Sr4ZrPb3O12 in P-1, +0.8% biaxial strain in the (010) plane / DFT (PBEsol) / static dielectric constant: 28.0
MnCaS2O8 in C2/m, monoclinic / B3LYP / bulk elastic modulus: 55 GPa